Computed values

| crystal | theory | minimum adatom–Cu distance at the TS of the lowest-barrier hop [Å] | adatom height at the transition state of the easiest hop, relative to the clean surface's outermost atom [Å] | Bader charge at the transition state for the most favourable hop [e] | size of the adatom's Hirshfeld spin moment at the activated state of the easiest hop [Bohr magnetons] |
|---|---|---|---|---|---|
| a single Ni adatom on Cu(111) under 3% of biaxial tension | r2SCAN+rVV10 | 2.28 | 1.73 | 0.07 | 1.06 |